Simulation summary

| formula | symmetry | theory | result |
|---|---|---|---|
| La2 Li1 O6 Pt1 | P21/c | r²SCAN | field gradient Vzz (Li) -0.05 ×10²¹ V/m²; field gradient's asymmetry (Li) 0.75; quadrupole coupling size (Li) 0.048 MHz; highest NQR line (Li) 0.026 MHz; field gradient Vzz (La) -9.30 ×10²¹ V/m²; field gradient's asymmetry (La) 0.70 |
| Cu1 Mg5 Pt6 | Immm | r²SCAN | mean Bader charge (Mg) 1.62 e; mean Bader charge (Pt) -1.39 e; mean Bader charge (Cu) 0.24 e |
| Na2USn2S6 | C2/m | r2SCAN with spin–orbit coupling | valence spin splitting 0.00 meV; valence spin splitting coefficient α 0.00 eV Å; conduction spin splitting 0.00 meV; conduction spin splitting coefficient α 0.00 eV Å |
| Cl6 Cu1 Li2 Pd1 | P1 | r²SCAN | volume 21 Å³ per atom |
| Cl6 Hg1 Tl2 Zr1 | R3 | HSE | theoretical band gap 3.7 eV |
| Ba1 F3 O2 | P-1 | r2SCAN+rVV10 | hole density of states mass 16 m_e; effective density of valence states at 300 K 1.6e+21 per cm³; distance to the next valence band of its spin 0.00 eV |
| LiB13C2 | Imma | r2SCAN shifted to the HSE06 gap | refractive index at long wavelengths 2.59; electronic permittivity 6.71; refractive index at 589 nm 2.69; birefringence at long wavelengths 0.158; birefringence at 589 nm 0.182; Abbe number 23 |
| Nb1 Ni9 Sn2 | P4/mmm | r²SCAN | nearest neighbours (Nb–Ni) 2.54 Å; nearest neighbours (Ni–Ni) 2.54 Å; nearest neighbours (Ni–Sn) 2.60 Å |